Within RPBE//r²SCAN+rVV10, the reaction O-H* + Hf(OiPr)4 → O-Hf(OiPr)3* + iPrOH (first ligand exchange) on α-cristobalite SiO2(101) with 4.9 Q3 silanols (single Si-OH) per nm² (surface cell area 1.63 nm²) (remark: not checked against measurements) is found to have a reactant adsorption energy (negative if bound) of 0.46 eV, a reaction energy from separated reactants to separated products of -0.03 eV, a reaction energy from separated reactants to adsorbed products, before desorption of 0.37 eV and a desorption energy of the volatile product of -0.40 eV. Within HSE06-D3(BJ)//r²SCAN+rVV10, the etch step CHF3(g) → CHF2 (on 1 Si) + F (on 1 Si) (CHF3 breaking its C-F bond) on adsorbate-free Si(100)-p(2×2), buckled dimers (surface unit cell of 1.18 nm²) (remark: not checked against measurements) is found to have a reactant adsorption energy before reaction (negative means binding) of -0.24 eV and a reaction energy ΔEr from the isolated reactants to the product of -2.46 eV.